First-principles data

Calculations on the reaction N-H* + HfCp(NMe2)3 → N-Hf(C5H5)(NMe2)2* + HNMe2 (first ligand exchange) on β-Si3N4(0001) with 6.0 NH2 and 6.0 NH per nm² (1.50 nm² cell) with rev-vdW-DF2//r2SCAN+rVV10 (remark: r2SCAN+rVV10 missed its lab check on barriers) yield a surface reaction barrier from the adsorbed reactant, E_act of 1.25 eV, a transition state energy with respect to the isolated reactants of 0.50 eV and a reverse reaction barrier relative to the adsorbed product state of 0.24 eV.
With optB88-vdW//r2SCAN+rVV10, we obtain for the reaction SiMe2(nBu)(NMe2) → C8H20NSi* + H* (by C-H scission, with the H going to the surface's N; SiMe2(nBu)(NMe2) = butyl(dimethylamino)dimethylsilane) on bare TiN(100) (1.16 nm² cell) (remark: r2SCAN+rVV10 missed its lab check on barriers; crowded by its periodic images) an ETS − EIS, with the adsorbed state as initial state (IS) of 1.24 eV and a TS energy relative to separated reactants of -0.27 eV.
With ωB97M-V//r2SCAN+rVV10, we obtain for the etch step (*Si)2SiBr2 + HBr(g) → (*Si)SiBr3 + *SiH (HBr breaking the Si-Si back bond; once the site has reacted with 1 HBr) on Si(100)-(2×1), with one Br on each dimer atom (1.18 nm² cell) (remark: r2SCAN+rVV10 missed its lab check on barriers; a lower path may exist; includes the strain of a crowded layer) a forward activation barrier starting from the adsorbed reactant of 2.04 eV, a TS energy relative to separated reactants of 1.81 eV, an activation energy of the reverse reaction of 2.32 eV and an overall energy barrier (largest energy rise from any state to any later state) of 2.04 eV.
Calculations on the etch step (*Si)SiCl3 + Cl(g) → *Si• + SiCl4(g) (Cl• breaking the last Si-Si back bond; once the site has reacted with 2 Cl2) on Si0.5Ge0.5(100)-(2×1), with one Cl on each dimer atom (1.22 nm² cell) with RPBE//r2SCAN+rVV10 (remark: r2SCAN+rVV10 missed its lab check on barriers; includes the strain of a crowded layer; one random arrangement of the alloy; semilocal DFT tends to lower or remove radicals' barriers) yield a forward activation barrier starting from the adsorbed reactant of 0.56 eV.
With rev-vdW-DF2//r2SCAN+rVV10, we obtain for the reaction SiH2Cl* → SiHCl* + H* (decomposition of an adsorbed fragment; the group's H moves to a surface Si atom that is three or more bonds from its site, and its Si atom bonds to a surface Si atom that is two bonds from its site) at the two atoms of one dimer (Si-SiH2Cl and Si-Cl) on otherwise clean (2×1)-Si(001) with a lone C atom right below the active site (2.36 nm² cell) (remark: r2SCAN+rVV10 missed its lab check on barriers) a reaction barrier of 0.92 eV.
With RPBE//r2SCAN+rVV10, we obtain for the reaction BuSH → C4H9S* + H* (by C-H scission; BuSH = butanethiol) on adsorbate-free (010) face of NiSi (Miller indices referred to the Pnma cell with b shortest) (1.13 nm² cell) (remark: r2SCAN+rVV10 missed its lab check on barriers; the slab has a lower form) an ETS − EIS, with the adsorbed state as initial state (IS) of 1.36 eV and a TS energy relative to separated reactants of 1.24 eV.
Calculations on the reaction O-SiMe3* + Sn(NMe2)4 → O-Sn(NMe2)3* + SiMe3(NMe2) (inhibitor's displacement; following O-H* + SiMe3(NMe2) → O-SiMe3* + HNMe2; the grafted Si is bonded to one O of the surface) on α-cristobalite SiO2(101) with single silanols (one OH per surface Si) at 4.9 per nm² (1.63 nm² cell) with rev-vdW-DF2//r2SCAN+rVV10 (remark: not checked against measurements; a lower path may exist) yield a surface reaction barrier from the adsorbed reactant, E_act of 2.27 eV, a transition state energy with respect to the isolated reactants of 1.03 eV and a reverse reaction barrier relative to the adsorbed product state of 1.06 eV.
With r2SCAN+rVV10, we obtain for the reaction BuCHCH2 → C6H11* + H* (by C-H scission; BuCHCH2 = 1-hexene) on Ru (0001), bare (1.01 nm² cell) (remark: this method missed its lab check on barriers) an ETS − EIS, with the adsorbed state as initial state (IS) of 0.26 eV and a TS energy relative to separated reactants of -1.90 eV.